Calculated properties

Q: What does r2SCAN+rVV10 give for Fe at an interstitial site in paraguanajuatite (Bi2Se3)?
A: The d_min(Fe–Se), q = +3 is 2.33 Å and the d_min(Fe–Se), q = +2 is 2.63 Å.